| compound | symmetry | case | functional | calculated band gap [eV] |
|---|---|---|---|---|
| C1 N1 Ti2(112̄0) | R3̄m | film thickness 7.6 Å | GGA-PBE | 0.00 |